Simulation summary

Crystal  Case  Method  Remark  Result
amorphous Ga-Zn-O with Ga:Zn = 1:1  O atom (bonded to 1 Ga and 2 Zn; 3.32 Å from the defect) at an O vacancy (charge +2; the missing O was bonded to 1 Ga and 3 Zn; nearest metals Ga at 2.1 Å, Zn at 2.2 Å, Zn at 2.3 Å, Zn at 2.4 Å and Zn at 3.7 Å)  LAK on r²SCAN geometries  such values missed their lab check; a learned potential made the glass  ¹⁷O NMR quadrupolar coupling parameter C_Q 2.99 MHz
Si (silicon)  defect pair of chlorine in an interstitial position and a substitutional bismuth impurity, net spin 1 μB at charge +1 and 0 μB at charge 0  HISS  it has rearranged away from the named sites; one charge is never the lowest (negative U); the pair isn't bound at some charges  mass-weighted structural difference ΔQ = (Σ mi ΔR_i²)^½ between charge states +1 and 0 3.98 amu^½ Å; largest shift in atomic position between the relaxed +1 and 0 charge states 0.42 angstrom